Calculated properties

Formula  Symmetry  Case  Functional  Remark  Result  measured
ZnAu$_4$Ba$_2$Ge$_3$  P-4m2  -  DFT (r2SCAN)  -  cell parameter a 4.661 Å; c-axis lattice parameter 10.43 Å  -
Sc$_2$GeTe  R-3m  neutral missing scandium atom, 28-atom cell  HSE12s  -  near-Fermi-level density of states (DOS, window half-width ≈ 0.4 eV) 0.258 states/eV per atom  -
NbIr  P4/mmm  Al substituting for Nb, 25% Al  TASK  -  near-Fermi-level density of states (DOS, window half-width ≈ 0.4 eV) 0.585 states/eV per atom  -
Ca2IrRhSi2  P21/m  -  MACE-MPA-0 (machine-learned potential)  -  formation energy per atom -0.84 eV/atom  -
Al$_3$PtCa$_2$  P6$_3$/mmc  neutral interstitial boron, 36-atom cell  DFT (r2SCAN)  -  near-Fermi-level density of states (DOS, window half-width ≈ 0.4 eV) 0.314 states/eV per atom  -
Zn5S3Se2  Imm2  -  hybrid DFT (HSE06)  doubtful: it includes the strain energy of another functional's geometry  formation energy per atom -0.90 eV/atom  -
rubidium hexabromotitanate(IV)  Fm-3m  neutral interstitial oxygen, 36-atom cell  hybrid DFT (HSE06)  -  calculated largest energy gap near the Fermi level 2.526 eV; calculated E$_{gap}$ (HOMO-LUMO) 2.526 eV  -
(101) rutile tin dioxide surface  -  10.7 Å film  hybrid DFT (HSE06)  -  EA 6.04 eV  SnO2 (P42/mnm): electron affinity = 4.8 eV
(001) Bi$_2$In$_2$Au$_3$ surface  C2/m  5.7 Å film  DFT (r2SCAN)  -  near-Fermi-level density of states (DOS, window half-width ≈ 0.2 eV) 0.308 states/eV per atom  -
(001) Sn$_2$RhCa surface  Cmcm  3.7 Å film  hybrid DFT (HSE06)  -  work function 4.29 eV  -
Zr4Ti3N7  P-1  Fe substituting for Ti (site 2 of 2), 1 in 6  DFT-PBEsol  -  ΔE$_{sub}$ 3.94 eV  -
(100) InPt$_2$Y$_2$ surface  P4/mbm  3.8 Å film  DFT (r2SCAN)  -  surface formation energy 1.42 J m-2  -
Rb3NbSeTe3  R3m  neutral Se-on-Te antisite, 32-atom cell  DD-r2SCANH  -  calculated largest energy gap near the Fermi level 2.568 eV; calculated E$_{gap}$ (HOMO-LUMO) 2.568 eV  -
GeSi$_2$  I4$_1$/amd  -  PET-OMat-S (machine-learned potential)  -  atomic volume 21.4 Å^3/atom  -
CoIrZr$_2$  P4/mmm  titanium-on-zirconium substitution, 1 in 16  DFT (r2SCAN)  not the ground state  ΔE$_{sub}$ 0.15 eV  -
Heusler AlRu$_2$Nb  -  -  AM05  -  near-Fermi-level density of states (DOS, window half-width ≈ 0.4 eV) 0.131 states/eV per atom  -